Computed values

## ScPd2Zn (I4/mmm)
r²SCAN results
density ρ: 8.60 g/cm³
decomposition energy (negative if stable): -11 meV per atom
atomization energy per atom: 4.23 eV per atom
N(EF): 0.37 per eV per atom

## GaLaOSe2 (Pca21)
r²SCAN results
density ρ: 5.76 g/cm³
decomposition energy (negative if stable): -12 meV per atom
atomization energy per atom: 4.99 eV per atom

## C6F12Te2 (P21/c)
r2SCAN+rVV10 results
density ρ: 3.37 g/cm³
decomposition energy (negative if stable): 325 meV per atom
atomization energy per atom: 4.42 eV per atom

## TiMoRe2 (Fm-3m)
r2SCAN+rVV10 results
density ρ: 14.34 g/cm³
decomposition energy (negative if stable): -30 meV per atom
atomization energy per atom: 7.06 eV per atom
N(EF): 0.32 per eV per atom

## intermetallic TmPtGa (Pnma)
r²SCAN results
density ρ: 12.81 g/cm³
decomposition energy (negative if stable): -70 meV per atom
N(EF): 0.45 per eV per atom

## Y2Co2NiB6 (yttrium cobalt nickel boride) (Cmmm)
r²SCAN results
density ρ: 6.10 g/cm³
decomposition energy (negative if stable): 25 meV per atom
atomization energy per atom: 5.97 eV per atom
N(EF): 0.33 per eV per atom

## B2HfO6Sr (R-3)
r2SCAN+rVV10 results
density ρ: 5.31 g/cm³
decomposition energy (negative if stable): 2 meV per atom
atomization energy per atom: 7.07 eV per atom

## Ca2InCl5 (calcium indium chloride) (P21/c)
r2SCAN+rVV10 results
density ρ: 3.14 g/cm³
decomposition energy (negative if stable): 3 meV per atom
atomization energy per atom: 4.04 eV per atom

## Er4Ni3Ge (erbium nickel germanide) (Pmm2)
r²SCAN results
density ρ: 9.55 g/cm³
decomposition energy (negative if stable): 38 meV per atom
N(EF): 0.66 per eV per atom

## LiSc2O3 (lithium scandium oxide) (Immm)
r²SCAN results
density ρ: 3.91 g/cm³
decomposition energy (negative if stable): 37 meV per atom
atomization energy per atom: 6.23 eV per atom
N(EF): 0.25 per eV per atom

## Mo2Ni6P3 (molybdenum nickel phosphide) (Pmmn)
r²SCAN results
density ρ: 8.36 g/cm³
decomposition energy (negative if stable): -1 meV per atom
atomization energy per atom: 4.97 eV per atom
N(EF): 0.62 per eV per atom
lab value: Mo2Ni6P3 (orthorhombic): density = 7.63 g/cm³ (directly measured density)

## Li2Mn2O12P3 (P21/c)
r2SCAN+U results
density ρ: 3.24 g/cm³
decomposition energy (negative if stable): 8 meV per atom

## Zr5AuSb3 (zirconium gold antimonide) (P63/mcm), treated as non-magnetic
r²SCAN results
density ρ: 8.72 g/cm³
atomization energy per atom: 5.20 eV per atom
N(EF): 0.401 per eV per atom

## Cs2Mg3SnP4 (cesium magnesium tin phosphide) (P-3m1)
r2SCAN+rVV10 results
density ρ: 3.51 g/cm³
atomization energy per atom: 3.16 eV per atom

## Sr15Ni16VO48 (P1)
r2SCAN+U results
density ρ: 5.25 g/cm³
decomposition energy (negative if stable): 78 meV per atom

## chromium(II) phosphate (P21/c)
r2SCAN+U+rVV10 results
density ρ: 3.80 g/cm³
decomposition energy (negative if stable): 56 meV per atom